Computed values

## hexagonal MoRu₃ (No. 187)
r2SCAN results
average Bader volume of Mo: 13.6 Å^3
average Bader volume of Ru: 14.2 Å^3

## orthorhombic Co₂FePt₅ (No. 55)
r2SCAN results
average Bader volume of Fe: 9.7 Å^3
average Bader volume of Co: 10.0 Å^3
average Bader volume of Pt: 16.6 Å^3

## rhombohedral Ba₇CaIr₂O₁₂ (No. 155)
r2SCAN results
average Bader volume of Ba: 23.5 Å^3
average Bader volume of Ca: 12.4 Å^3
average Bader volume of Ir: 12.2 Å^3
average Bader volume of O: 14.1 Å^3

## monoclinic BBiO₅Ti (No. 15)
r2SCAN results
average Bader volume of Bi: 16.7 Å^3
average Bader volume of Ti: 6.8 Å^3
average Bader volume of B: 1.3 Å^3
average Bader volume of O: 12.3 Å^3

## tetragonal CrPd₄ (No. 87)
r2SCAN results
average Bader volume of Cr: 10.7 Å^3
average Bader volume of Pd: 15.8 Å^3

## ZrPd7 (I4/mmm)
r2SCAN results
average Bader volume of Zr: 12.1 Å^3
average Bader volume of Pd: 16.0 Å^3

## tetragonal Cs₂F₆MnRb (No. 87)
r²SCAN+U results
average Bader volume of Cs: 35.4 Å^3
average Bader volume of Rb: 23.3 Å^3
average Bader volume of Mn: 7.5 Å^3
average Bader volume of F: 15.8 Å^3

## ScHf3S6 (C2/m)
r2SCAN results
average Bader volume of Sc: 10.1 Å^3
average Bader volume of Hf: 12.7 Å^3
average Bader volume of S: 25.3 Å^3

## rhombohedral Pd₅Pt₃ (No. 166)
r2SCAN results
average Bader volume of Pd: 14.3 Å^3
average Bader volume of Pt: 16.3 Å^3

## rhombohedral Ag₃AmS₃ (No. 148)
r2SCAN results
average Bader volume of Ag: 19.9 Å^3
average Bader volume of Am: 19.9 Å^3
average Bader volume of S: 24.5 Å^3

## hexagonal C₂Hf₄InTe (No. 187)
r2SCAN results
average Bader volume of Hf: 13.8 Å^3
average Bader volume of In: 28.9 Å^3
average Bader volume of C: 14.9 Å^3
average Bader volume of Te: 26.8 Å^3

## orthorhombic NiPtY₂ (No. 26)
r2SCAN results
average Bader volume of Y: 16.1 Å^3
average Bader volume of Ni: 22.9 Å^3
average Bader volume of Pt: 29.6 Å^3

## tetragonal GeNbRh₅ (No. 123)
r2SCAN results
average Bader volume of Nb: 11.9 Å^3
average Bader volume of Rh: 16.0 Å^3
average Bader volume of Ge: 12.3 Å^3

## tetragonal Ba₄O₁₀Tc₃ (No. 139)
r2SCAN results
average Bader volume of Ba: 21.7 Å^3
average Bader volume of Tc: 10.3 Å^3
average Bader volume of O: 12.2 Å^3

## BaAu2Zn4 (Pnma)
r2SCAN results
average Bader volume of Ba: 26.8 Å^3
average Bader volume of Au: 26.3 Å^3
average Bader volume of Zn: 16.1 Å^3

## tetragonal Ge₂Pd₇Sb (No. 139)
r2SCAN results
average Bader volume of Pd: 17.0 Å^3
average Bader volume of Ge: 12.8 Å^3
average Bader volume of Sb: 18.0 Å^3

## monoclinic Al₂Ba₃Sn₄ (No. 12)
r2SCAN results
average Bader volume of Ba: 29.9 Å^3
average Bader volume of Al: 16.9 Å^3
average Bader volume of Sn: 42.3 Å^3

## monoclinic Ag₃Ca₃Sn (No. 12)
r2SCAN results
average Bader volume of Ca: 16.2 Å^3
average Bader volume of Ag: 34.5 Å^3
average Bader volume of Sn: 33.4 Å^3

## tetragonal O₆ReSr₂Zn (No. 87)
r2SCAN results
average Bader volume of Sr: 15.8 Å^3
average Bader volume of Zn: 8.2 Å^3
average Bader volume of Re: 9.1 Å^3
average Bader volume of O: 12.5 Å^3

## orthorhombic HgLaRbTe₃ (No. 63)
r²SCAN+rVV10 results
average Bader volume of Rb: 29.4 Å^3
average Bader volume of La: 23.3 Å^3
average Bader volume of Hg: 27.5 Å^3
average Bader volume of Te: 47.2 Å^3

## Tl2HfBr4Cl2 (C2/m)
r²SCAN+rVV10 results
average Bader volume of Tl: 31.1 Å^3
average Bader volume of Hf: 11.9 Å^3
average Bader volume of Br: 34.0 Å^3
average Bader volume of Cl: 29.2 Å^3

## Cs2Pa3UO12 (R-3m)
r2SCAN results
average Bader volume of Cs: 42.5 Å^3
average Bader volume of Pa: 15.8 Å^3
average Bader volume of U: 14.2 Å^3
average Bader volume of O: 17.8 Å^3

## Na2Pu2TiSe6 (C2/m)
r²SCAN+rVV10 results
average Bader volume of Na: 9.6 Å^3
average Bader volume of Pu: 21.1 Å^3
average Bader volume of Ti: 10.2 Å^3
average Bader volume of Se: 36.0 Å^3

## monoclinic In₃N₃Sc₄Ti₂ (No. 15)
r2SCAN results
average Bader volume of Sc: 10.7 Å^3
average Bader volume of Ti: 11.2 Å^3
average Bader volume of In: 28.9 Å^3
average Bader volume of N: 13.8 Å^3

## tetragonal Bi₃LaPd₁₂ (No. 123)
r2SCAN results
average Bader volume of La: 17.9 Å^3
average Bader volume of Pd: 17.2 Å^3
average Bader volume of Bi: 19.0 Å^3

## triclinic sodium lanthanum sulfate (No. 2)
r2SCAN results
average Bader volume of Na: 8.8 Å^3
average Bader volume of La: 17.5 Å^3
average Bader volume of S: 3.4 Å^3
average Bader volume of O: 14.7 Å^3

## Fr2CuNbS4 (Fddd)
r²SCAN+rVV10 results
average Bader volume of Fr: 42.5 Å^3
average Bader volume of Cu: 13.8 Å^3
average Bader volume of Nb: 14.1 Å^3
average Bader volume of S: 33.7 Å^3

## Sr2NiO4 (Fd-3m)
r²SCAN+U results
average Bader volume of Sr: 16.2 Å^3
average Bader volume of Ni: 10.1 Å^3
average Bader volume of O: 16.2 Å^3

## monoclinic Au₅Ba₄Pt₂ (No. 10)
r2SCAN results
average Bader volume of Ba: 26.2 Å^3
average Bader volume of Pt: 27.3 Å^3
average Bader volume of Au: 31.4 Å^3

## monoclinic Bi₂Pt₃Sb₂ (No. 14)
r2SCAN results
average Bader volume of Pt: 23.1 Å^3
average Bader volume of Bi: 25.3 Å^3
average Bader volume of Sb: 23.7 Å^3

## rhombohedral Br₆CsInNa₂ (No. 146)
r²SCAN+rVV10 results
average Bader volume of Cs: 40.1 Å^3
average Bader volume of Na: 9.8 Å^3
average Bader volume of In: 15.7 Å^3
average Bader volume of Br: 41.4 Å^3

## rhombohedral O₁₂Tl₂W₃Zr (No. 166)
r2SCAN results
average Bader volume of Tl: 34.0 Å^3
average Bader volume of Zr: 10.1 Å^3
average Bader volume of W: 8.5 Å^3
average Bader volume of O: 14.7 Å^3